Simulation summary

orthorhombic InAl5P6 [Pmm2] / PBEsol / min. optical phonon freq. at Γ (imag. as negative) 66.06 cm-1
tetragonal Ag4AuNiSn2 [P-4m2] / PET-OMat-S (machine-learned potential) / min. optical phonon freq. at Γ (imag. as negative) 50.67 cm-1
rhombohedral TlBiS2 [R-3m], uniaxial [11-20] strain of -1.2% / LDA / min. optical phonon freq. at Γ (imag. as negative) 51.65 cm-1
orthorhombic ordered Pt2Ge0.5Si0.5 [Pmn2_1] / SevenNet-0 (machine-learned potential) (remark: doubtful: it relaxed to a cell whose proportions differ from the given one's by over 8%) / min. optical phonon freq. at Γ (imag. as negative) 24.65 cm-1
cubic Co2P [Fm-3m] / PBEsol / min. optical phonon freq. at Γ (imag. as negative) 311.7 cm-1
trigonal PtS2 [P-3m1], uniaxial [11-20] strain of -1.5% / LDA / min. optical phonon freq. at Γ (imag. as negative) 293.5 cm-1
trigonal NiPd [P-3m1] / PBEsol / min. optical phonon freq. at Γ (imag. as negative) 68.73 cm-1
hexagonal CdCl2 [P6_3mc], in the CdBr2 lattice / PBE+D3(BJ) / min. optical phonon freq. at Γ (imag. as negative) 13.93 cm-1 / one-third of the trace of the high-frequency dielectric tensor 3.144 / static refractive index n(0) averaged over directions 1.773 / birefringence (n_e − n_o) -0.255; vs measured: unstrained CdCl2 (R-3m): refractive index 1.85 (at 589 nm, middle principal value)
CoNiAl4 [R-3m] / PET-OMat-S (machine-learned potential) / min. optical phonon freq. at Γ (imag. as negative) 122.6 cm-1
cubic FeSi [P2_13], in the OsSi lattice / PBEsol / min. optical phonon freq. at Γ (imag. as negative) 148.1 cm-1
monoclinic ordered Zn0.25Hg0.75S [Cm] / PET-OMAD-S (machine-learned potential) / min. optical phonon freq. at Γ (imag. as negative) 21.47 cm-1
In2GaP3 [I-4m2], on the lattice of In2GaAs3 / LDA / min. optical phonon freq. at Γ (imag. as negative) 69.38 cm-1
rhombohedral ordered Ga0.5Al0.5As0.5Sb0.5 [R3m] / PBE / min. optical phonon freq. at Γ (imag. as negative) 52.80 cm-1
monoclinic TaV3Si3Ge [Pm] / PET-MAD-S 1.6 (machine-learned potential) (remark: doubtful: it relaxed to a cell whose proportions differ from the given one's by over 8%) / min. optical phonon freq. at Γ (imag. as negative) 136.5 cm-1
tetragonal BaTiO3, +1% [001] uniaxial strain, lateral dimensions fixed / PBE / min. optical phonon freq. at Γ (imag. as negative) -123.0 cm-1 / one-third of the trace of the high-frequency dielectric tensor 5.829 / static refractive index n(0) averaged over directions 2.414 / birefringence (n_e − n_o) -0.218; vs measured: unstrained BaTiO3 (P4mm): electronic permittivity 5.8 (square of refractive index), refractive index 2.4 (average index); unstrained BaTiO3 (tetragonal, P4mm): size of the birefringence 0.055 (single crystal, 298 K, negative, n_c - n_a = -0.055)
Cd5Zn2O7 [C2/m] / SevenNet-l3i5 (machine-learned potential) / min. optical phonon freq. at Γ (imag. as negative) -113.8 cm-1
CoBr2 [P-3m1] / rev-vdW-DF2 / min. optical phonon freq. at Γ (imag. as negative) 95.09 cm-1
tetragonal Zn3Se2 [P4mm] / PET-OMat-S (machine-learned potential) / min. optical phonon freq. at Γ (imag. as negative) 18.70 cm-1
GeSi5 [Pmma], at 4.5 GPa / SevenNet-0 (machine-learned potential) / min. optical phonon freq. at Γ (imag. as negative) 76.13 cm-1
KCuTiN2 [P-4m2], -0.5% biaxial strain in the (001) plane / PET-OMAD-S (machine-learned potential) / min. optical phonon freq. at Γ (imag. as negative) 86.24 cm-1
rhombohedral ordered In0.2Ga0.6Al0.2As [R3m] / PET-OMat-S (machine-learned potential) / min. optical phonon freq. at Γ (imag. as negative) 36.23 cm-1
orthorhombic TiSi [Cmmm], uniaxial [001] strain of -2% / PET-OMAD-S (machine-learned potential) / min. optical phonon freq. at Γ (imag. as negative) 191.5 cm-1
trigonal ZrSi4C5 [P3m1] / GFN1-xTB (tight binding) / min. optical phonon freq. at Γ (imag. as negative) 52.72 cm-1
orthorhombic AlSb [Pmmn] / SevenNet-0 (machine-learned potential) / min. optical phonon freq. at Γ (imag. as negative) 15.78 cm-1